Calculated properties

Within r²SCAN, FrO₆TaTe (space group P312, no. 149) is found to have a principal EFG component Vzz at the Te site of -0.36 ×10²¹ V/m², a quadrupole asymmetry parameter for tellurium of 0.00, a principal EFG component Vzz at the O site of 9.39 ×10²¹ V/m², a quadrupole asymmetry parameter for oxygen of 0.14, an absolute value of eQV_zz/h at the oxygen nucleus of 5.81 MHz and a frequency of the uppermost O NQR line of 1.74 MHz. Y2Sc2Ga2O (space group I4/mmm) was studied in r²SCAN, where its principal EFG component Vzz at the Y site equals 2.33 ×10²¹ V/m², its quadrupole asymmetry parameter for yttrium equals 0.00, its principal EFG component Vzz at the Sc site equals -2.41 ×10²¹ V/m², its quadrupole asymmetry parameter for scandium equals 0.30, its absolute value of eQV_zz/h at the scandium nucleus equals 12.8 MHz and its frequency of the uppermost Sc NQR line equals 2.73 MHz. Within r²SCAN+rVV10, GeRbS₃Sc (space group P2₁/m, no. 11) is found to have a principal EFG component Vzz at the Rb site of -5.28 ×10²¹ V/m², a quadrupole asymmetry parameter for rubidium of 0.51, an absolute value of eQV_zz/h at the rubidium nucleus of 17.0 MHz, a frequency of the uppermost Rb NQR line of 8.88 MHz, a principal EFG component Vzz at the Sc site of 0.24 ×10²¹ V/m² and a quadrupole asymmetry parameter for scandium of 0.92. Within r²SCAN, AlCo₂ScY (space group Imm2, no. 44) is found to have a principal EFG component Vzz at the Co site of 1.42 ×10²¹ V/m², a quadrupole asymmetry parameter for cobalt of 0.61, an absolute value of eQV_zz/h at the cobalt nucleus of 14.4 MHz, a frequency of the uppermost Co NQR line of 2.97 MHz, a principal EFG component Vzz at the Al site of 3.06 ×10²¹ V/m² and a quadrupole asymmetry parameter for aluminum of 0.75. CuOSSb (space group P4/nmm, no. 129) was studied in r²SCAN, where its principal EFG component Vzz at the Cu site equals -0.77 ×10²¹ V/m², its quadrupole asymmetry parameter for copper equals 0.00, its absolute value of eQV_zz/h at the copper nucleus equals 4.08 MHz, its frequency of the uppermost Cu NQR line equals 2.04 MHz, its principal EFG component Vzz at the Sb site equals -8.00 ×10²¹ V/m² and its quadrupole asymmetry parameter for antimony equals 0.00. IrO₈S₂ (space group C2/m, no. 12) was studied in r²SCAN+rVV10, where its principal EFG component Vzz at the S site equals -6.46 ×10²¹ V/m², its quadrupole asymmetry parameter for sulfur equals 0.01, its absolute value of eQV_zz/h at the sulfur nucleus equals 10.8 MHz and its frequency of the uppermost S NQR line equals 5.42 MHz. Within r²SCAN, MgO₆Se₂Tl₂ (space group R3̄m, no. 166) is found to have a principal EFG component Vzz at the Tl site of -4.38 ×10²¹ V/m², a quadrupole asymmetry parameter for thallium of 0.00, a principal EFG component Vzz at the Mg site of -0.114 ×10²¹ V/m², a quadrupole asymmetry parameter for magnesium of 0.00, an absolute value of eQV_zz/h at the magnesium nucleus of 0.546 MHz and a frequency of the uppermost Mg NQR line of 0.164 MHz. AlF₄Li (space group P2₁/c, no. 14) was studied in r²SCAN, where its principal EFG component Vzz at the Li site equals 0.154 ×10²¹ V/m², its quadrupole asymmetry parameter for lithium equals 0.36, its absolute value of eQV_zz/h at the lithium nucleus equals 0.149 MHz, its frequency of the uppermost Li NQR line equals 0.076 MHz, its principal EFG component Vzz at the Al site equals -2.86 ×10²¹ V/m² and its quadrupole asymmetry parameter for aluminum equals 0.15.